{"formula": "MnFe7", "sg": "Fm-3m", "xc": "TPSS", "remark": "doubtful: it includes the strain energy of another functional's geometry", "formation energy [eV/atom]": 0.24}
{"formula": "Sn3Si7", "sg": "I-4m2", "xc": "SevenNet-l3i5 (machine-learned potential)", "shear modulus (Hill average) [GPa]": 26.87, "Young's modulus (Hill average) [GPa]": 71.21, "elastic constant C11 [GPa]": 109.4, "elastic constant C12 [GPa]": 43.41, "elastic constant C13 [GPa]": 51.82, "elastic constant C33 [GPa]": 98.01}